First-principles data

r²SCAN+rVV10 with HSE06 band edges predicts that Si(100) [Fd-3m]/HfO$_2$(001) [P4$_2$/nmc] has a valence offset (film less substrate) of 4.28 eV and a conduction offset (film less substrate) of -0.908 eV. Measurements on the interface of Si with HfO2 find a valence band offset of 2.5 eV (in size, film, internal photoemission) and a conduction band offset of 2 eV (in size, film, internal photoemission).

r²SCAN+rVV10 with HSE06 band edges gives CdO(100) [Fm-3m]/Ca$_2$SnO$_4$(101) [Pbam] a valence offset (film less substrate) of 0.759 eV and a conduction offset (film less substrate) of -2.84 eV.

r²SCAN+rVV10 with HSE06 band edges predicts that Pnma NaMgF3(101) on C2/c BiVO4(010) has a valence offset (film less substrate) of -2.33 eV and a conduction offset (film less substrate) of 4.15 eV.

r²SCAN+rVV10 with HSE06 band edges gives AlF$_3$(0001) [R-3c]/CaCO$_3$(10-14) [R-3c] a valence offset (film less substrate) of -3.73 eV and a conduction offset (film less substrate) of -0.118 eV.